rhombohedral ZnCu₆ [R3̄] by DFT (r2SCAN) => density of states within about 0.2 eV of the Fermi energy 0.264 states/eV per atom
V₂CuF₁₂, O replacing F (O_F) (site 6 of 6) in a sheet, 8.33% O-doped by hybrid DFT (HSE06) (remark: doubtful) => electron affinity 7.34 eV
GaN, (110) slab, around 8 angstroms thick, outermost gallium swapped out for scandium by vdW-DF3-opt1 => electron affinity 2.74 eV
orthorhombic GaAu(110) surface [Pnma], 9.3 Å thick by DFT (LDA) (remark: doubtful) => density of states within about 0.2 eV of the Fermi energy 0.284 states/eV per atom